crystal	space group	case	functional	remark	computed band gap [eV]	expt.
HoB3O6	R-3, No. 148	-	HSE	4f levels left out	7.18	-
Ca2MoCu	Pmmn	-	r²SCAN	-	0.00	-
MoAgAsS	R3m, No. 160	-	HSE	-	0.91	-
inverse spinel CuFe2O4	Imma	-	r2SCAN+U	-	1.72	-
IrSbTe3	Pc, No. 7	ISPIN = 1	r2SCAN+rVV10	-	0.00	-
InGa5N4	P3m1, No. 156	-	r²SCAN	-	0.00	-
LiSnBr3	R3c, No. 161	-	r2SCAN+rVV10	-	3.29	-
BaCu3NbO5	P2221, No. 17	-	HSE	-	2.28	-
NiZrN2	R-3m, No. 166	-	r²SCAN	-	0.71	-
Zn2BeSe3	Cmc21, No. 36	-	HSE	-	3.26	-
SrIrAs	I41md, No. 109	-	HSE	-	0.00	-
Y2Be2[B2O6(OH)](OH)3	P21, No. 4	-	HSE	-	6.57	-
TiGe2N4	P21/m, No. 11	ISPIN = 1	r²SCAN	-	2.38	-
NiAs-type MnTe	-	-	HSE	-	1.34	band gap 1.3 eV (NiAs type, bulk crystal)
Ca5P3	Pnma, No. 62	-	HSE	-	0.35	-
SrNdCrRuO6	P21, No. 4	-	r²SCAN	4f levels left out	0.45	-
Sr3VSb3	Cmce	-	HSE	-	0.44	-
CsLiCl2	P4/nmm, No. 129	-	r2SCAN0	-	7.60	-
TiGeNOF9	P213, No. 198	-	r²SCAN	-	3.39	-
KYO2	R-3m	-	HSE	-	5.62	-
CdFe2Te4	I-4	-	HSE	-	1.20	-
Lu4O5	I4/m, No. 87	-	r²SCAN	-	0.00	-
BiPaS4	Pmc21, No. 26	-	r2SCAN+rVV10	-	0.67	-
Cs4BaAu6	R-3c, No. 167	-	r²SCAN	-	1.48	-